second transition state in the aqueous cleavage of the Ge-N bond of GeF3-NH2 (a cluster model of the oxidised surface of a nitride of Ge) by water, 3 further explicit waters, in pure water, associative path; at this point: H transfer; B3LYP-D4/C-PCM; Ge-N distance (bond to the leaving group): 1.834 Å; magnitude of the imaginary frequency: 559 cm-1